Calculated properties

[MACE-MPA-0 (machine-learned potential)] Ni7GeAs2 (space group I4/mmm) (remark: without LO-TO splitting): ω_max(Γ) = 269 cm-1
[PET-OMat-S (machine-learned potential)] Ta5C3P2 (space group R-3m), ε_[0001] = +1.5%, uniaxial: E_strain = 1.286 meV per atom, uniaxial stress (+ tensile, − compressive) = 1.887 GPa
[hybrid DFT (HSE06)] HgMg3STe3 (space group R3m): computed direct band gap = 1.299 eV
[HSE06+D3] C16H11N3 (space group P-1), at 4 GPa: computed band-gap energy = 2.22 eV
[vdW-DF3-opt2] Pb2Se3 (lead selenide) (space group R-3c): density of states N(E) averaged over approximately EF ± 0.2 eV = 0.905 states/eV per atom
[HSE03] GaAl2P2As (space group I4mm), +0.5% isotropic strain within the (110) plane: computed band-gap energy = 0.00 eV
[PET-OMat-S (machine-learned potential)] Pd-Au-Sn compound Pd3AuSn6 (space group R-3m): bulk modulus B = 77 GPa
[MACE-MPA-0 (machine-learned potential)] MoPF6 (space group R-3) (remark: doubtful: it relaxed to a cell whose proportions differ from the given one's by over 8%): bulk modulus B = 37 GPa
[DFT-PBEsol] Co-Rh-Ni-Cu compound CoRh4Ni2Cu (space group P4mm): speed of sound (shear waves, polycrystal) = 3.173 km s⁻¹, Debye temperature from elastic constants = 458.8 K
[PET-MAD-S 1.6 (machine-learned potential)] Al4GeSb2Se (space group I-42m) (remark: without LO-TO splitting): ω_max(Γ) = 369 cm-1
[DD-RSH-CAM] cubic calcium metasilicate perovskite (space group Pm-3m): computed band-gap energy = 7.76 eV
[hybrid DFT (HSE06)] NiN4H6O4 (space group C2/m), at 2 GPa: computed direct band gap = 3.485 eV, median optical excitation energy = 8.641 eV
[DFT-PBEsol] TiCoPtAl (space group I-4m2): volume per atom = 13.4 Å³ per atom
[PBEsol+DMFT] V-Au compound VAu3 (space group Pm-3m), at the lattice parameters of VRh3: maximum long-time d-shell magnetic moment in the paramagnetic phase = 3.090 Bohr magnetons, maximum instantaneous local moment of a d shell = 3.334 Bohr magnetons
[DFT-PBEsol] LaIn2O4 (lanthanum indium oxide) (space group Cmcm): volume per atom = 14.2 Å³ per atom
[hybrid DFT (HSE06)] BaPb3S4 (barium lead sulfide) (space group Cmmm): computed direct band gap = 1.433 eV